Simulation summary

Ge at the Σ11 (113)[1-10] symmetric tilt grain boundary in bcc Mo (most stable interstitial site, one solute atom per 0.99 nm²) was studied in r2SCAN (remark: this method missed its lab check), where its segregation energy from substitutional solution in bulk molybdenum (negative when the solute is bound) equals -0.15 eV.